B₂Hf in P6/mmm, #191, Naᵢ migration by r²SCAN (remark: not checked against measurements) -> migration barrier (within the (001) plane) 0.78 eV, migration barrier (in all three dimensions) 2.19 eV
NNb₂ in P3̄1m, #162, Tiᵢ migration by HSE06 on r2SCAN geometries (remark: not checked against measurements) -> migration barrier (in all three dimensions) 0.83 eV
Ta2C in P-3m1, Sb migration by the interstitial mechanism by RPBE on r2SCAN geometries (remark: not checked against measurements) -> migration barrier (within the (001) plane) 3.10 eV, upper bound on the migration barrier (in all three dimensions) 3.77 eV, solution energy at the highest saddle (against bulk Sb) 11.47 eV, energy of the true interstitial above the lowest form, where it takes a host atom's site 1.13 eV, migration barrier as a true interstitial, never resting on a host atom's site 2.00 eV
V2N in P-31m, Fe migration by the interstitial mechanism by PBEsol on r2SCAN geometries (remark: not checked against measurements) -> migration barrier (within the (001) plane) 1.62 eV, migration barrier (in all three dimensions) 2.08 eV, solution energy at the highest saddle (against bulk Fe) 4.96 eV
diffusion of the pair of substitutional Pt and a vacancy on Ni sites along the Σ5 (310)[001] symmetric tilt grain boundary in CsCl-type NiAl by GGA-PBEsol (remark: not checked against measurements; a lower path may exist) -> migration barrier (along [001]) 1.71 eV
Nb in Im3̄m, #229, Liᵢ migration by PBEsol on r2SCAN geometries (remark: not checked against measurements; too small to resolve in some methods; activation energies built on it missed their lab check) -> migration barrier (in all three dimensions) 0.01 eV
diffusion of the pair of substitutional W and a vacancy on Al sites along the Σ5 (310)[001] symmetric tilt grain boundary in L12 Al3Sc by RPBE (remark: not checked against measurements) -> migration barrier (along [001]) 2.75 eV, migration barrier (along [1-30]) 3.92 eV, migration barrier in the easiest direction minus the bulk's 0.57 eV, migration barrier in the easiest direction minus the bulk's, plus the segregation energy -1.66 eV
MoP in P6̄m2, #187, Inᵢ migration by PBEsol on r2SCAN geometries (remark: not checked against measurements) -> migration barrier (within the (001) plane) 2.26 eV, migration barrier (in all three dimensions) 2.91 eV, solution energy at the highest saddle (against bulk In) 9.98 eV, energy of the true interstitial above the lowest form, where it takes a host atom's site 2.18 eV, migration barrier as a true interstitial, never resting on a host atom's site 0.73 eV